crystal & space group & case & method & surface energy [J/m2] \\
\hline
BaLaCuTe3(1 0 0) surface & Pnma & - & DFT-r2SCAN & 0.4 \\
Zr2Zn3Ga(1 0 2) surface & Fmmm & - & DFT-r2SCAN & 1.6 \\
MnSn(10-10) surface & P6/mmm & - & DFT-r2SCAN & 1.0 \\
Cu3AsTe4(1 0 2) surface & I-42m & - & r2SCAN+rVV10 & 0.4 \\
BaAuGa & P213 & (100) surface & r2SCAN+rVV10 & 0.9 \\
CoB(1 1 1) surface & Cmcm & treated as non-magnetic & DFT-r2SCAN & 2.3 \\
Mg2In(21-31) surface & P-62m & - & DFT-r2SCAN & 0.7 \\
GdRu4Sn4Sb2 & I-42m & (213) surface & DFT-r2SCAN & 1.4 \\